DFT results

formula, symmetry, theory, remark, result
Ga2CoRh3, P2/m, PBEsol, doubtful: it relaxed to a cell whose proportions differ from the given one's by over 8%, net magnetization 0.46 Bohr magnetons per atom
InYSTe, R3m, r2SCAN, -, heat of formation -1.38 eV/atom